We ran harmonic transition-state theory on RPBE//rev-vdW-DF2 on the dissociation of CH3CCHCCH2* into CH2CCHCCH2* and H* on the Al-terminated RuAl(100) surface precovered with 7.4 Al atoms/nm² (A = 1.07 nm²) and found that its log10 k_fwd (s⁻¹) at 200 °C is -2.5, its log10 k_fwd (s⁻¹) at 300 °C is 0.1, its log10 k_fwd (s⁻¹) at 400 °C is 1.9 and its common logarithm of the rate constant of the back reaction in s⁻¹ per site, at 300 °C and unit coverages is 2.7.
We ran r2SCAN ΔSCF on r2SCAN+rVV10 geometries on a surface Hf atom (bonded to 5 F and 2 O, and to O of the adsorbate; 1.2 Å below the adsorbate-free surface's top heavy atom) beside adsorbed atomic O on fluorinated monoclinic HfO2(-111) surface (18.3 F/nm²) (θ = 0.76 nm⁻²) (remark: its lab check passed, but had no case like this; the surface is metastable, as it has a lower form; its calibration, in a metal, may not carry over; a bond of the surface opens; less sure for a transition metal in a compound) and found that its binding energy E_b of the hafnium 4f7/2 level with respect to the vacuum level of the surface without adsorbates (calibrated to one measured line) is 25.34 eV.
We ran PBE0-D3(BJ)//ωB97X-D3(BJ) on the gas-phase ligand exchange Ir(cod)Cp + Al(CH3)3 → Ir(CH3)(cod) + Al(CH3)2Cp (cod: 1,5-cyclooctadiene) (remark: not checked against measurements; the saddle lies below the separated products; part of the path wasn't followed, so the barrier may be higher) and found that its activation enthalpy ΔH‡ at 298 K for the singlet pathway from isolated reactants is 33.8 kJ/mol.
We ran HSE06-D3(BJ)//r2SCAN+rVV10 on the etch step *Ga + *OH + HF(g) + HF(g) → *Ga-F + HF(g) + H2O(g) (HF turning OH into H2O, with a second HF as the proton's relay) on GaN(0001) with 75% of the surface Ga atoms terminated by OH and 25% by H2O (cell area 1.05 nm²) (remark: not checked against measurements; other bonds change too; the polar slab has an unscreened field; the surface is metastable, as it has a lower form) and found that its E_coads of both molecules before reaction (negative if bound) is -1.22 eV.
When Ir(hfac)(CO)2 adsorbed on Ir(211) precovered with 7.7 NH per nm² (1.82 nm² cell, hfac: hexafluoroacetylacetonate) is calculated with rev-vdW-DF2 (remark: an adsorbed state may be short-lived; it may split as it lands), the largest C-F bond length inside the adsorbate is 1.37 angstrom.
When the band of the skeletal bend at CH bonded to two C and Ru (mixed with the antisymmetric Ru-C stretch of CH bonded to two C and Ru; the lower in wavenumber of 2 such; one mode per cell) at the reacting site after the step Si-H* + Ru(EtCp)(dmpd) → Si-Ru(EtCp)* + Hdmpd (dmpd = 2,4-dimethylpentadienyl) on Si(100)-(2×1), with one H on each dimer atom (1.2 nm² cell) is calculated with PBEsol (remark: the product may have lower forms), the ω_harm is 558 1/cm.
We ran HSE06 on r2SCAN geometries on an In atom (with a share of the trapped electrons; neighbours O at 2.14, 2.17, 2.19, 2.21 and 2.32 Å; nearest metal In at 3.00 Å; 2.94 Å from the defect) at interstitial H (charge -1; as a hydroxyl; nearest metals In at 2.3 Å, In at 2.6 Å, In at 2.7 Å, In at 2.9 Å and In at 3.0 Å) in amorphous In2O3 (remark: such values missed their lab check, which had only other elements; a learned potential made the glass; metals trap two of the electrons, and in HSE06 such forms are almost never as stable as charge +1; includes a lasting rearrangement of the glass) and found that its ¹¹⁵In quadrupolar coupling constant C_Q is -146 MHz and its electric field gradient asymmetry parameter is 0.84.
When an O atom (bonded to 4 Zn; 3.01 Å from the defect) at interstitial H (charge -1; as a hydroxyl; nearest metals Zn at 2.2 Å, Zn at 2.3 Å, Zn at 2.3 Å, Zn at 2.4 Å and Zn at 2.5 Å) in a-GaZnO (Ga:Zn = 1:5) is calculated with r2SCAN (remark: not checked against measurements; a learned potential made the glass; it may ionize in a larger cell; metals trap two of the electrons, and in HSE06 such forms are almost never as stable as charge +1; without the cell's charged background, about 0.2 eV higher per unit of positive charge; with the core hole its sign may differ), the initial-state contribution to the O 1s binding energy shift from the average over O atoms in the defect-free film is 0.07 eV and the initial-state chemical shift of the O 1s XPS binding energy from the same atom's defect-free value is 0.67 eV.
We ran r2SCAN on a Si dangling bond (backed by three Si, a centre of the Pb family) with N in place of the Si near the interface of SiO2/Si0.75Ge0.25(110) strained to Si (within Si0.75Ge0.25, 1.0 Å from interface no. 1) (remark: one site in one model; not checked against measurements) and found that its passivation reaction energy (negative if exothermic) exchanging atoms with N2 molecules and Si (Fermi level at mid-gap of Si0.75Ge0.25) is -1.32 eV.
We ran HISS on Se on O's site in beta-Ga2O3 (C2/m) (on the O site with 3 Ga neighbours at a mean 1.91 Å, net spin 1 μB at charge +3 and 0 μB at charge +2) (remark: one charge is never the lowest (negative U)) and found that its mass-weighted atomic displacement between the relaxed +3 and +2 charge states is 3.36 amu^½ Å and its ΔR_max between charge states +3 and +2 is 0.20 angstrom.
When an O atom (neighbours Zn at 1.87 Å (which has 3 O), Ga at 1.88 Å (4 O), In at 2.01 Å (5 O); 4.05 Å from the defect) at an O vacancy holding one H (charge 0; as H on metal; the missing O was bonded to 2 In, 1 Ga and 1 Zn; nearest metals Ga at 1.8 Å, In at 2.0 Å, In at 2.5 Å, Zn at 2.6 Å and In at 3.2 Å) in InGaZnO4 in a low-density amorphous state at 5.53 g/cm³ is calculated with r2SCAN (remark: not checked against measurements; a learned potential made the glass; this form is never the stable one in HSE06), the A_iso(¹⁷O) is -41.3 MHz, the principal ¹⁷O HFCC (smallest in magnitude) is -28.1 MHz, the ¹⁷O hyperfine tensor eigenvalue of second-largest magnitude is -28.5 MHz and the ¹⁷O hyperfine principal value (largest in magnitude) is -67.4 MHz.
We ran binary-encounter-Bethe (BEB) theory on Hartree-Fock orbitals with an ωB97M-V threshold on gaseous GaCl(NMe2) (name: chloro(dimethylamido)gallium) (remark: not checked against measurements) and found that its ionization rate constant K_iz for Maxwellian electrons at T_e = 2 eV is 4.9e-16 m³/s and its ionization rate constant K_iz for Maxwellian electrons at T_e = 3 eV is 3.4e-15 m³/s.
We ran G0W0@r2SCAN + r2SCAN relaxation energies on Ce on Zr's site in ZrSiO4 (I41/amd) (remark: less sure for a partly filled d or f shell; may be too deep; the host's gap may be too narrow; a doubtful quasiparticle; not converged with the cell's size; not checked against measurements) and found that its acceptor ionization energy (0/-) is 3.82 eV.
When an O vacancy with 2 H atoms added near the interface between orthorhombic Hf0.5Zr0.5O2(100) and amorphous SiO2 (3.0 Å deep in the o-phase Hf0.5Zr0.5O2, relative to interface 1) is calculated with r2SCAN (remark: one site in one model; a nearby site is lower; a lower state of another sort isn't counted; not checked against measurements), the reaction energy of passivation, atoms exchanged with H2 molecules (negative if exothermic), E_F at gap center of orthorhombic Hf0.5Zr0.5O2 is 0.14 eV.
When an N atom (bonded to C and N, and to Ta of the surface) of intact adsorbed benzotriazole on clean c-TaN(100) with a distorted structure (θ = 0.65 nm⁻²) is calculated with PBEsol ΔSCF on r2SCAN+rVV10 geometries (remark: its lab check passed, but had no case like this; the thin slab distorts; the surface is metastable, as it has a lower form; the slab is probably too thin, so it may be 0.4 eV off), the N 1s core-level binding energy relative to E_F (calibrated against one experimental peak) is 398.94 eV and the N 1s binding energy shift relative to the substrate peak is 0.30 eV.
When a short-circuited metal-insulator-metal stack (metal: Mo(110), insulator: wurtzite Al0.67Sc0.33N(0001)) (8 cation planes thick, ordered alloy with zigzag chains of the rarer cation, bcc Mo strained to fit the film, abrupt single-domain model, polarized from bottom to top, with one N vacancy in the layer of cation plane 5 from the bottom, one per 83 Å², neutral cell) is calculated with PBEsol with a finer k-mesh on r2SCAN+rVV10 geometries (remark: not checked against measurements), the energy of vacancy formation (uncorrected, N2 reservoir at 0 K) is 4.29 eV.
We ran r2SCAN on the As vacancy at the As core of the 60° perfect dislocation in cubic GaAs (No. 216) (Burgers vector 1/2⟨110⟩, line along ⟨110⟩, glide plane (111), core structure: glide set, with a 5/7 ring and a single period, one defect per 16.0 Å of line) (remark: not checked against measurements; includes the potential of a charged line, which depends on the cell) and found that its Fermi level above the bulk VBM at which the defect at the core changes between charge states +1 and 0 is 0.31 eV and its Fermi level above the bulk VBM at which the defect at the core changes between charge states 0 and -1 is 0.41 eV.
When Ge_{Y}–Al_{Y} in cubic Y2O3 (No. 206) (charge state -1, C1 symmetry) is calculated with HSE06 at r2SCAN's lattice, the average Al–O bond length over 3 bonds to the defect Al is 1.827 angstrom.
When F on O's site next to N on O's site in anatase TiO2 (I41/amd) (charge +1, spin 1/2, about Cs symmetry, nucleus: Ti with 4 O at 1.81 to 1.98 Å, 1 N at 2.05 Å and 1 F at 2.12 Å, 2.05 Å from the atom with the most spin) is calculated with r2SCAN on HSE06 geometries (remark: this charge is never the stable one), the e²qQ/h of ⁴⁷Ti is 30.2 MHz and the site spin magnetisation (Voronoi-cell integration) is 0.006 electrons.
When a C atom (bonded to O and Co; one of 2 alike) of intact adsorbed Co2(CO)8 on adsorbate-free Cu (111) facet (θ = 1.14 nm⁻²) is calculated with RPBE ΔSCF on r2SCAN+rVV10 geometries (remark: its lab check passed, but had no case like this; at best metastable, as a reacted form is lower; a charge-transfer final state, so the main line may lie higher), the C 1s core-level binding energy relative to E_F (calibrated against one experimental peak) is 286.45 eV.
We ran LAK on r2SCAN geometries on an O atom (bonded to 3 In and 2 Zn; to 3 In and 1 Zn without the defect; 2.79 Å from the defect) at an O vacancy holding one H (charge +1; as H on metal; the missing O was bonded to 2 In and 2 Zn; nearest metals Zn at 2.2 Å, Zn at 2.3 Å, In at 2.3 Å, In at 2.6 Å and In at 3.0 Å) in a-InZnO (In:Zn = 2:1) (remark: such values missed their lab check; a learned potential made the glass) and found that its ¹⁷O quadrupole coupling C_Q (eQV_zz/h) is -1.27 MHz.
We ran B3LYP-D4/C-PCM on the first intermediate in the aqueous cleavage of the Sc-O bond of ScCl2(H2O)-OSc(OH)2(H2O) (a cluster model of Sc2O3) by H2O2 (keeping its O-O bond) (3 further explicit waters, etchant at 1 mol/L, a path on which the metal first binds the new group; at this point: with the bond whole and a new group other than water on the metal) and found that its distance between the central Sc and the leaving O is 2.062 angstrom.
We ran ωB97M-V with measured sublimation enthalpies and rev-vdW-DF2's formation energy of the solid on the reaction Ti(N(CH3)2)3Cp(g) + 4 Al(CH3)3(g) + 9/2 H2(g) → Al3Ti(s) + AlCp(g) + 3 HCN(g) + 15 CH4(g) (remark: this method missed its lab check) and found that its reaction enthalpy at 298 K is -3.29 eV.
When gaseous Mo((CH3)3CN)2(N(CH3)2)(CH3) is calculated with ωB97X-D3(BJ), the electric dipole moment is 1.49 D.
We ran HSE06 on O interstitial near the amorphous Al2O3/amorphous InGa3Zn2O8 interface (at a depth of 2.4 Å in amorphous Al2O3 from interface 1, bonded to 3 Al + 1 O for q = 0 and to 4 Al for q = -2) (remark: one site in one model; a metastable level; this method missed its lab check; includes rebonding) and found that its ΔQ between the relaxed geometries of charge states 0 and -1 is 13.0 amu^½ Å.
When the intermediate in the aqueous cleavage of the Si-O bond of Si(OH)3-OPO(OH)2 (a cluster model of phosphosilicate glass) by two HF (3 further explicit waters, etchant at 1 mol/L, its parts already together, associative path; at this point: adduct) is calculated with B3LYP-D4/C-PCM, the distance between the central Si and the leaving O is 1.782 angstrom, the new Si–F bond length is 1.702 angstrom and the angle between the newly bound group and the leaving group at the reaction center is 179 deg.
When the reaction CoH(PF3)4(g) + Si2H6(g) → CoSi2(s) + 4 PF3(g) + 7/2 H2(g) is calculated with ωB97M-V with measured sublimation enthalpies and rev-vdW-DF2's formation energy of the solid (remark: this method missed its lab check), the reaction enthalpy at 298 K is -1.10 eV.
When Zn on Al's site next to interstitial H in alpha-Al2O3 (R-3c) (charge -1, spin 1/2, about C3 symmetry, nucleus: O with 4 Al at 1.88 to 1.99 Å and 1 H at 2.04 Å, 2.04 Å from the atom with the most spin, mean of 3 alike) is calculated with r2SCAN on HSE06 geometries (remark: this charge is never the stable one), the quadrupolar coupling constant χ of oxygen-17 is 2.18 MHz and the site spin magnetisation (Voronoi-cell integration) is 0.051 electrons.
We ran HSE06 ΔSCF on r2SCAN+rVV10 geometries on an N atom (in H5N2Si; bonded to 2 H and N) of the adsorbed product of the step N-SiH2Cl* + N2H4 → N-SiH2(NHNH2)* + HCl (earlier: SiH2Cl2 binds at N-H and loses Cl as HCl) on β-Si3N4(0001) with 6.0 NH2 and 6.0 NH per nm² (coverage 0.67 per nm²) (remark: its lab check passed, but had no case like this; the product may have lower forms) and found that its binding energy E_b of the nitrogen 1s level with respect to the vacuum level of the surface without adsorbates (calibrated to one measured line) is 404.20 eV and its N 1s binding energy shift relative to the substrate peak is 3.76 eV.
When interstitial H near the HfO2/In-terminated InAs(001) interface (1.8 Å into the InAs from interface 1, the upper cation-terminated (001) face of InAs against HfO2, bonded to 1 O at charge +1, bonded to 1 In at charge -1) is calculated with HISS (remark: one site in one model; shallow levels aren't counted; its depth differs with its charge), the lowest-energy charge state over the entire InAs bandgap is 1 e.
When polar orthorhombic (Pca21) HfO2 with Sc on 12.5% of the cation sites and compensating vacancies on 3.12% of the O sites ((001) film at 0% biaxial strain, one quasi-random Hf28Sc4O62 cell, uniform polarization reversal through the tetragonal structure) is calculated with r2SCAN+rVV10 (remark: this method missed its lab check; the tetragonal structure is distorted; real films switch at far lower fields), the intrinsic coercive field for forward switching, from the steepest slope of the energy path is 14.7 MV/cm and the E_c (intrinsic, max. path slope, backward) is 12.3 MV/cm.
We ran LDA on polar o-HfO2 co-doped with cation-site Sc (3.12%) and anion-site H (1.56%) (fully relaxed at zero stress, one Hf31ScO63H special quasirandom structure, uniform switching path that exchanges the polar and spacer layers) (remark: not checked against measurements) and found that its energy of the polarization-reversed state with respect to the starting state, for a fixed dopant arrangement is 9.6 meV per formula unit and its ferroelectric polarization P_s along c, half of the total reversal 2P_s is 56.1 μC cm⁻².